DFT results

The reaction HfCl4 → HfCl4* (between the inhibitors) at a full inhibitor layer of phenylphosphonic acid (bound by PhPO3H2 → PC6H6O3* + ½ H2; 4.7 per nm²), less one molecule per cell, on bare Cu(111) (1.48 nm² cell) was studied in r2SCAN+rVV10 (remark: not checked against measurements; the inhibitors move aside, over an unknown barrier), where its reaction energy (from the separated reactants to the adsorbed products) equals -2.24 eV.

Within r2SCAN+rVV10, the reaction C10H23Si* + H2 → C10H24Si + H* at a full inhibitor layer of (dimethylamino)dimethyl(octyl)silane (bound by SiMe2(nOct)(NMe2) + H* → SiC10H23* + C2H7N; 0.7 per nm²) on amorphous SiO2 with a methylated surface, used as a model of SiOCH, having 2.8 Si-CH3 and 1.4 OH per square nanometer (1.45 nm² cell) (remark: this method missed its lab check on layers' densities and losses; one patch of a glass that a learned potential made; the slab may have a lower form) is found to have a reaction energy (from the separated reactants to the adsorbed products) of 0.88 eV, a reaction energy (from the separated reactants to the separated products) of 1.75 eV and a desorption energy of the gaseous product of 0.87 eV.

The reaction CHO2* + H2O → HCOOH + OH* at a full inhibitor layer of HCOOH (bound by HCOOH + OH* → CHO2* + H2O; 6.7 per nm²) on amorphous HfO2 surface bearing 6.7 OH groups per nm² (1.19 nm² cell) was studied in r2SCAN+rVV10 (remark: this method missed its lab check on layers' densities and losses; one patch of a glass that a learned potential made), where its reaction energy (from the separated reactants to the adsorbed products) equals -0.38 eV, its reaction energy (from the separated reactants to the separated products) equals 0.57 eV and its desorption energy of the gaseous product equals 0.95 eV.

Within optB88-vdW//r2SCAN+rVV10, the reaction SnCl4 → SnCl3* + Cl* (opening one of the surface's Si-Si bonds) on Cl-terminated Si(100)-(2×1), one Cl per surface dimer atom (1.18 nm² cell) (remark: not checked against measurements) is found to have a reaction energy (from the separated reactants to the adsorbed products) of 0.89 eV.